Q: What does PBE give for D022 Mn3Ga in I4/mmm (remark: doubtful: it includes the strain energy of another functional's geometry)?
A: The formation energy from the elements is -0.1 eV/atom.

Q: What does MS2 give for CsLiAu2Cl6 in I-4m2 (remark: doubtful: it includes the strain energy of another functional's geometry)?
A: The formation energy from the elements is -0.9 eV/atom.

Q: What does r²SCAN give for MoSn2 in P6222?
A: The formation energy from the elements is 0.2 eV/atom.

Q: What does rev-vdW-DF2 give for HfWS3Se in P3m1?
A: The formation energy from the elements is -1.0 eV/atom.

Task: estimate the r²SCAN result for AlCu in Pm-3m.
Answer: formation energy from the elements -0.2 eV/atom
When AlCu (C2/m) is measured, the formation enthalpy is -9.5 kcal/mol, or -0.206 eV/atom (298 K).

Q: What does PBE give for RbScRu2O6 in P4/mmm?
A: The formation energy from the elements is -1.4 eV/atom.

Q: What does r²SCAN+rVV10 give for Ba2InVO6 in P4/mmm?
A: The formation energy from the elements is -2.7 eV/atom.

Q: What does PBE give for Mg2Zr3O8 in P63mc?
A: The formation energy from the elements is -3.1 eV/atom.